## AcMg2N4Ta (Pmn21)
r2SCAN + spin-orbit coupling results
r²SCAN energy gap with spin-orbit interaction: 2.36 eV

## Rb3K(TeO3)2 (P-3m1)
r2SCAN + spin-orbit coupling results
r²SCAN energy gap with spin-orbit interaction: 3.88 eV

## RbTl2ScF6 (P21/c)
r2SCAN + spin-orbit coupling results
r²SCAN energy gap with spin-orbit interaction: 4.81 eV

## K5PaS5 (C2/m)
r2SCAN + spin-orbit coupling results
r²SCAN energy gap with spin-orbit interaction: 1.99 eV

## LiScF4 (I41/a)
r2SCAN + spin-orbit coupling results
r²SCAN energy gap with spin-orbit interaction: 6.99 eV

## Br3ClRb2Sn (Immm)
r2SCAN + spin-orbit coupling results
r²SCAN energy gap with spin-orbit interaction: 1.14 eV

## In4Se7Sn (Pmn21)
r2SCAN + spin-orbit coupling results
r²SCAN energy gap with spin-orbit interaction: 1.77 eV

## C18H26MgN8O10S2 (P-1)
r2SCAN + spin-orbit coupling results
r²SCAN energy gap with spin-orbit interaction: 3.61 eV

## CsYCuCl5 (C2/c)
r2SCAN + spin-orbit coupling results
r²SCAN energy gap with spin-orbit interaction: 2.38 eV

## C15H16INO3 (P21)
r2SCAN + spin-orbit coupling results
r²SCAN energy gap with spin-orbit interaction: 3.89 eV

## C9H17CoN6 (P-1)
r2SCAN + spin-orbit coupling results
r²SCAN energy gap with spin-orbit interaction: 3.52 eV

## BiGaSeO6 (P-31c)
r2SCAN + spin-orbit coupling results
r²SCAN energy gap with spin-orbit interaction: 1.94 eV

## C6H15N3O9 (P21)
r2SCAN + spin-orbit coupling results
r²SCAN energy gap with spin-orbit interaction: 3.96 eV

## Na2Al2Si3O10·3H2O (Cc)
r2SCAN + spin-orbit coupling results
r²SCAN energy gap with spin-orbit interaction: 5.30 eV

## C2CaLi2O6 (R-3)
r2SCAN + spin-orbit coupling results
r²SCAN energy gap with spin-orbit interaction: 5.21 eV

## O4SnZn2 (P4122)
r2SCAN + spin-orbit coupling results
r²SCAN energy gap with spin-orbit interaction: 2.01 eV

## H8NaRb3Zn2 (P-3m1)
r2SCAN + spin-orbit coupling results
r²SCAN energy gap with spin-orbit interaction: 4.36 eV

## PaRb3Se4 (Cmmm)
r2SCAN + spin-orbit coupling results
r²SCAN energy gap with spin-orbit interaction: 1.08 eV

## tetragonal Cl5P
r2SCAN + spin-orbit coupling results
r²SCAN energy gap with spin-orbit interaction: 2.18 eV

## C12H10BiCl3N2 (P-1)
r2SCAN + spin-orbit coupling results
r²SCAN energy gap with spin-orbit interaction: 2.44 eV

## β-O7P2Zn2
r2SCAN + spin-orbit coupling results
r²SCAN energy gap with spin-orbit interaction: 4.56 eV

## As2Br6Cl3K3 (P-3m1)
r2SCAN + spin-orbit coupling results
r²SCAN energy gap with spin-orbit interaction: 2.11 eV

## Cl4CsH2Rb (I422)
r2SCAN + spin-orbit coupling results
r²SCAN energy gap with spin-orbit interaction: 6.15 eV

## sabinaite (C4Na4O16TiZr2)
r2SCAN + spin-orbit coupling results
r²SCAN energy gap with spin-orbit interaction: 3.74 eV

## ordered Sr0.75Ca0.25S (P4/mmm)
r2SCAN + spin-orbit coupling results
r²SCAN energy gap with spin-orbit interaction: 2.82 eV

## K8H3Cl4F (R-3m)
r2SCAN + spin-orbit coupling results
r²SCAN energy gap with spin-orbit interaction: 4.59 eV

## Li2SrCaCl6 (R3)
r2SCAN + spin-orbit coupling results
r²SCAN energy gap with spin-orbit interaction: 6.33 eV

## F6SrZr (R-3m)
r2SCAN + spin-orbit coupling results
r²SCAN energy gap with spin-orbit interaction: 7.08 eV

## In4O7Rb2 (P-31m)
r2SCAN + spin-orbit coupling results
r²SCAN energy gap with spin-orbit interaction: 2.12 eV

## B6O13Zn4 (I-43m)
r2SCAN + spin-orbit coupling results
r²SCAN energy gap with spin-orbit interaction: 4.10 eV
lab value: band gap 5.8 eV

## Sb2Te2O7 (C2/m)
r2SCAN + spin-orbit coupling results
r²SCAN energy gap with spin-orbit interaction: 2.73 eV

## AgBaLaSe3 (Pnma)
r2SCAN + spin-orbit coupling results
r²SCAN energy gap with spin-orbit interaction: 1.62 eV